HSE06 run on monoclinic zirconium oxide, point defect Ni_Zr, charge 0, spin 1, about C1 symmetry, nucleus: Zr with 7 O at 2.05 to 2.28 Å, 3.87 Å from the atom with the most spin (remark: hardly checked against measurements for such a metal; a lower, rearranged state exists; the isotropic part is numerically unsure by about 3 MHz; the isotropic part lacks core polarization) finished: isotropic hyperfine parameter a for zirconium-91 = 5.07 MHz